Ba/Ta co-substituted Pca2₁ ZrO<sub>2</sub> (Ba on 6.25% of cation sites, Ta on 12.5% of cation sites), cell and ions relaxed to zero stress, single Zr<sub>26</sub>Ta<sub>4</sub>Ba<sub>2</sub>O<sub>64</sub> SQS cell / r2SCAN+rVV10 / ρ: 6.612 g/cm^3 / effective polar phonon frequency ω<sub>eff</sub>: 287 cm^-1
NiAl (Pm-3m), randomly placed W atoms on Al sites, 2.8 per 100 lattice sites, or 6% of the Al sites / DFT-PBEsol / mass density: 6.63 g/cm^3 / volume dilatation referred to a perfect lattice of as many sites (uncertain by no less than 0.5 percentage points): 1.5 %
TiSi<sub>2</sub> (Fddd, No. 70), randomly placed Mg atoms on Ti sites, 2.9 defects per 100 lattice sites, i.e. 9% of the Ti sublattice / DFT-PBEsol / mass density: 4.05 g/cm^3 / volume dilatation referred to a perfect lattice of as many sites (uncertain by no less than 0.5 percentage points): 1.3 %
amorphous Ru45W30N25, melt-quenched / DFT-PBEsol (remark: a learned potential made the glass) / ρ: 13.6 g/cm^3
Ru (P6<sub>3</sub>/mmc, No. 194), randomly placed Zn atoms on Ru sites, concentration of 12.0 per 100 host sites / DFT-PBEsol / mass density: 12.1 g/cm^3 / volume dilatation referred to a perfect lattice of as many sites (uncertain by no less than 0.5 percentage points): 0.2 %
solid Sr(C11H14F6NO3)2 (C11H14F6NO3 has SMILES CCOCCOCCN=C(C=C([O-])C(F)(F)F)C(F)(F)F), molecular crystal, space group P21, 4 formula units per primitive cell, hypothetical, built from the Ba analogue's crystal structure with Ba swapped out / rev-vdW-DF2 / mass density: 1.725 g/cm^3 / length of the crystallographic unique axis: 14.305 Å
solid Cr(C9H14Si)2 (C9H14Si has SMILES C[Si](C)(C)c1ccccc1), molecular crystal, space group P212121, 4 formula units per primitive cell / rev-vdW-DF2 / mass density: 1.290 g/cm^3 / length of the shortest crystallographic axis: 6.453 Å / lattice constant along the cell axis of intermediate length: 16.656 Å / length of the longest crystallographic axis: 16.891 Å
tetragonal (P42/nmc) ZrO2 with Si on 3.12% of the cation sites and Ce on 3.12% of the cation sites, stress-free, one quasi-random Zr30SiCeO64 cell / r2SCAN+rVV10 / ρ: 6.065 g/cm^3 / effective polar phonon frequency ω<sub>eff</sub>: 229 cm^-1
solid Pd(C7H5O2)2 (C7H5O2 has SMILES O=c1cccccc1[O-]), molecular crystal, space group P21/c, 4 formula units per primitive cell / rev-vdW-DF2 / mass density: 1.948 g/cm^3 / length of the crystallographic unique axis: 10.851 Å / frequency of the lowest optical mode at the Γ point: 27 cm^-1
Ta (Im-3m, No. 229), randomly placed Ag atoms on Ta sites, concentration of 6.0 per 100 host sites / DFT-PBEsol / mass density: 16.8 g/cm^3 / volume dilatation referred to a perfect lattice of as many sites (uncertain by no less than 0.5 percentage points): -0.4 %
CuAl<sub>2</sub> (I4/mcm, No. 140), randomly placed Ag atoms on Al sites, 11.9 defects per 100 lattice sites, i.e. 18% of the Al sublattice / DFT-PBEsol / mass density: 5.55 g/cm^3 / volume dilatation referred to a perfect lattice of as many sites (uncertain by no less than 0.5 percentage points): 0.8 %
NiSi (Pnma, No. 62), randomly placed F atoms on Si sites, 3.1 defects per 100 lattice sites, i.e. 6% of the Si sublattice / DFT-PBEsol (remark: a cell changed shape, which a film might not allow) / mass density: 6.04 g/cm^3 / volume dilatation referred to a perfect lattice of as many sites (uncertain by no less than 0.5 percentage points): 0.1 %
polar Pca2₁ phase of HfO<sub>2</sub> with 6.25 cat.% Lu and compensating vacancies on 1.56% of O sites, (111) film, in-plane biaxial strain -2%, a single quasi-random Hf<sub>30</sub>Lu<sub>2</sub>O<sub>63</sub> configuration / r2SCAN+rVV10 / ρ: 10.674 g/cm^3 / effective polar phonon frequency ω<sub>eff</sub>: 321 cm^-1
solid Ga2(C7H16NO2)2(Me)4 (C7H16NO2 has SMILES COCCNCC(C)(C)[O-]), molecular crystal, space group P-1, Z = 2 in the primitive cell, hypothetical structure based on the Al analogue / rev-vdW-DF2 / mass density: 1.351 g/cm^3
Ca+W co-substituted Hf<sub>0.5</sub>Zr<sub>0.5</sub>O<sub>2</sub> with the tetragonal P42/nmc structure (cation-site fractions: 3.12% Ca, 3.12% W), cell and ions relaxed to zero stress, single Hf<sub>15</sub>Zr<sub>15</sub>CaWO<sub>64</sub> SQS cell / r2SCAN+rVV10 / ρ: 8.215 g/cm^3 / effective polar phonon frequency ω<sub>eff</sub>: 190 cm^-1
solid Os(C18H30)(cod) (C18H30 has SMILES CCc1c(CC)c(CC)c(CC)c(CC)c1CC), molecular crystal, space group P-1, 2 formula units per primitive cell, hypothetical packing copied from the Ru analogue / rev-vdW-DF2 / mass density: 1.668 g/cm^3
solid C3H6AsN (SMILES C[As](C)C#N), P-1 molecular crystal with 2 formula units in the primitive unit cell / rev-vdW-DF2 / mass density: 1.798 g/cm^3
Mo3Si (Pm-3n), randomly placed F atoms on Mo sites, 6.2 per 100 lattice sites, or 8% of the Mo sites / DFT-PBEsol (remark: many defects may have changed form on relaxing) / mass density: 8.69 g/cm^3 / volume dilatation referred to a perfect lattice of as many sites (uncertain by no less than 0.5 percentage points): -0.6 %
Sc+Mo co-substituted ZrO<sub>2</sub> with the tetragonal P42/nmc structure (cation-site fractions: 12.5% Sc, 6.25% Mo), cell and ions relaxed to zero stress, single Zr<sub>26</sub>Sc<sub>4</sub>Mo<sub>2</sub>O<sub>64</sub> SQS cell / r2SCAN+rVV10 / ρ: 5.846 g/cm^3 / effective polar phonon frequency ω<sub>eff</sub>: 245 cm^-1
monoclinic (P21/c) HfO2 with Ba on 6.25% of the cation sites and Nb on 12.5% of the cation sites, stress-free, one quasi-random Hf26Nb4Ba2O64 cell / r2SCAN+rVV10 / ρ: 9.347 g/cm^3 / effective polar phonon frequency ω<sub>eff</sub>: 319 cm^-1
solid Bi(C15H39N4Si3) (C15H39N4Si3 has SMILES C[Si](C)(C)[N-]CCN(CC[N-][Si](C)(C)C)CC[N-][Si](C)(C)C), R-3 molecular crystal with 2 formula units in the primitive unit cell / rev-vdW-DF2 / mass density: 1.650 g/cm^3 / lattice constant a: 16.072 Å / lattice constant c: 15.350 Å / frequency of the lowest optical mode at the Γ point: 28 cm^-1
HfO<sub>2</sub> in the monoclinic P21/c phase, Gd substituting on 12.5% of cation sites and F on 6.25% of anion sites, cell and ions relaxed to zero stress, single Hf<sub>28</sub>Gd<sub>4</sub>O<sub>60</sub>F<sub>4</sub> SQS cell / r2SCAN+rVV10 / ρ: 9.776 g/cm^3 / effective polar phonon frequency ω<sub>eff</sub>: 334 cm^-1
Mg+Mo co-substituted HfO<sub>2</sub> with the tetragonal P42/nmc structure (cation-site fractions: 3.12% Mg, 3.12% Mo), cell and ions relaxed to zero stress, single Hf<sub>30</sub>MgMoO<sub>64</sub> SQS cell / r2SCAN+rVV10 / ρ: 10.217 g/cm^3
w-GaN:Cr with Cr at 4.17% of cation sites, cell and ions relaxed to zero stress, single Ga<sub>46</sub>Cr<sub>2</sub>N<sub>48</sub> SQS cell / r2SCAN+rVV10 / ρ: 6.080 g/cm^3
Ru<sub>48</sub>Al<sub>12</sub>C<sub>40</sub> in the amorphous state, from a melt-quench simulation / DFT-PBEsol (remark: some light atoms bonded to each other; a learned potential made the glass) / ρ: 8.26 g/cm^3
monoclinic (P21/c) Hf0.5Zr0.5O2 with Ga on 3.12% of the cation sites and P on 3.12% of the cation sites, stress-free, one quasi-random Hf15Zr15GaPO64 cell / r2SCAN+rVV10 / ρ: 7.723 g/cm^3 / effective polar phonon frequency ω<sub>eff</sub>: 344 cm^-1
solid Fe(C14H16) (C14H16 has SMILES CC(CCc1ccc[cH-]1)c1ccc[cH-]1), P21/c molecular crystal with 4 formula units in the primitive unit cell / rev-vdW-DF2 / mass density: 1.496 g/cm^3 / length of the crystallographic unique axis: 7.582 Å / frequency of the lowest optical mode at the Γ point: 35 cm^-1
Ti<sub>72</sub>Al<sub>18</sub>N<sub>10</sub> in the amorphous state, from a melt-quench simulation / DFT-PBEsol (remark: one sample is partly crystalline; a learned potential made the glass) / ρ: 4.41 g/cm^3
W (Im-3m), randomly placed Ar atoms on W sites, 3.0 per 100 lattice sites / DFT-PBEsol / mass density: 19.1 g/cm^3 / volume dilatation referred to a perfect lattice of as many sites (uncertain by no less than 0.5 percentage points): 0.4 %
Zn/Zr co-substituted wurtzite GaN with cation-site fractions of 8.33% Zn and 8.33% Zr, (0001) film, in-plane biaxial strain +2%, a single quasi-random Ga<sub>40</sub>Zn<sub>4</sub>Zr<sub>4</sub>N<sub>48</sub> configuration / r2SCAN+rVV10 / ρ: 5.892 g/cm^3 / effective polar phonon wavenumber perpendicular to c: 508 cm^-1 / effective polar-mode frequency along the c-axis: 441 cm^-1
Hf<sub>0.5</sub>Zr<sub>0.5</sub>O<sub>2</sub>:C in the monoclinic P21/c phase, C on 1.56% of the anion sublattice, compensating V_O on 1.56% of sites, cell and ions relaxed to zero stress, single Hf<sub>16</sub>Zr<sub>16</sub>CO<sub>62</sub> SQS cell / r2SCAN+rVV10 / ρ: 7.924 g/cm^3 / effective polar phonon frequency ω<sub>eff</sub>: 350 cm^-1
Ru<sub>48</sub>Mo<sub>12</sub>N<sub>40</sub> in the amorphous state, from a melt-quench simulation / DFT-PBEsol (remark: some light atoms bonded to each other; not fully relaxed; a learned potential made the glass) / ρ: 9.19 g/cm^3